DFT results

Compound & Space group & Case & Theory & Result \\
\hline
InAl$_2$N$_3$ & P3m1 & neutral N vacancy defect (site 3 of 6), 36-atom simulation cell & GGA-PBEsol & total magnetic moment per cell 0.993 μB; largest local magnetic moment (spin contribution) 0.061 μB \\
(11$\bar{2}$0) Al$_2$CO surface & P$\bar{6}$m2 & thickness t = 6.9 Å & HSE06@PBE & electron affinity (EA) 2.63 eV \\
Sn$_9$Si$_3$O$_{16}$ & C222 & neutral Sn vacancy defect (site 2 of 3), 28-atom simulation cell, with respect to the elemental phases & GGA-PBEsol & E$_f$ 3.12 eV \\
Sc$_3$AlN$_4$ & Pmmm & - & AM05 & average volume per atom 10.5 Å³/atom \\